Calculated properties

## monoclinic YNbO4 (010) covered by face-centered cubic Ag (110)
r2SCAN+rVV10 results
remark: this method failed a lab check: work of separation
work of separation: 0.555 J/m²

## cubic LaPt2 (100) covered by tetragonal Ti5Te4 (100)
r2SCAN+rVV10 results
work of separation: 1.43 J/m²
shortest distance across: 2.52 Å
contact potential: 1.34 eV